| crystal | symmetry | case | method | remark | result | experimental value |
|---|---|---|---|---|---|---|
| L11 NiCu | R-3m | - | PBEsol | - | Fermi-surface average of vF 3.482 10⁵ m/s | - |
| zincblende ZnO(110) | - | d_slab = 9.7 Å | r2SCAN | - | E_vac − E_VBM 6.09 eV | ZnO (P63mc): ionisation energy 7.92 eV |
| HfTaSe4 | C2/m | atomically thin sheet, 1 ML | r2SCAN+SOC | - | average DOS within approximately ±0.2 eV of the Fermi level 0.364 states/eV per atom | - |
| PbZnO2 | P21/m | (010) surface, 16.5 Å film | SCAN | doubtful: it includes the strain energy of another functional's geometry | surface energy σ 0.37 J m⁻² | - |
| anti-CdI2-type Ti2O(11-20) | P-3m1 | d_slab = 6.0 Å | PBE | - | mean nearest-neighbour distance 2.026 Å; slab thickness d between the centres of the outermost atoms 4.273 Å; shortest interatomic distance 1.980 Å | - |
| ordered Cd0.6Hg0.2Zn0.2Se | Cm | neutral vacancy on the cadmium sublattice (site 2 of 4), 40-atom simulation cell, with respect to the elemental phases | PET-OMAD-S+D3(BJ) (machine-learned potential) | - | E_f 2.56 eV | - |
| ordered Ta0.5Nb0.5Al5 | P312 | substitutional tin on the aluminum site (site 4 of 5), Sn doping level: 2.5% | PBE | - | lattice constant a 5.041 Å; c 9.018 Å; average distance from the impurity site to the 12 nearest atoms 2.937 Å; change in average atomic volume 1.284 % | - |
| CdCrTe2 | R3m | - | MACE-MPA-0 (machine-learned potential) | without LO-TO splitting | ω_max(Γ) 179 cm-1 | - |
| ZnSiN2 | P3m1 | (11-20) surface, 9.1 Å film | HSE06@PBE | - | E_vac − E_VBM 6.15 eV | - |
| HfZr5N6 | Pmmm | substitutional carbon on the nitrogen site (site 4 of 4), 1 out of 12 | PBEsol | - | average DOS within approximately ±0.4 eV of the Fermi level 0.295 states/eV per atom | - |
| BaCa2F6 | Immm | - | PBE | - | B0 67 GPa | - |
| B2 HfCo | Pm-3m | (110) surface, 11.2 Å film | PBE | - | work function Φ 3.93 eV | - |
| ordered BiSbTe2.5Se0.5 | P1 | neutral vacancy on the bismuth sublattice (next to 2 Se and 4 Te), 30-atom supercell | PBE | - | mean radial shift ⟨Δr⟩ of the defect's first neighbours (negative if inward) 0.178 Å; largest displacement of a host atom 0.697 Å | - |
| 3C-SiC | F-43m | neutral Si-on-C antisite, 54-atom cell, Si-rich | LDA | doubtful: it includes the strain energy of another functional's geometry | E_f 3.62 eV | - |
| Ta2AsP | P-6m2 | (11-20) surface, 10.0 Å film | PBE | - | computed energy gap 0.00 eV | - |
| Li3Al2(0001) | R-3m | d_slab = 4.7 Å | r2SCAN | - | work function Φ 2.76 eV | - |